Q: What does LDA give for Zr2As in I4/mmm (-1% uniaxial strain along [001])?
A: The density of states within about 0.2 eV of the Fermi energy is 0.621 states/eV per atom.

Q: What does GGA-PBEsol give for CdRhNiIn in F-43m?
A: The formation enthalpy is -0.17 eV atom⁻¹.